half-Heusler HfNiSn (F-43m), -4.5% uniaxial strain along [111]
functional: PET-MAD-S 1.6 (machine-learned potential)
E<sub>strain</sub>: 23.54 meV atom⁻¹
uniaxial stress (+ tensile, − compressive): -9.271 GPa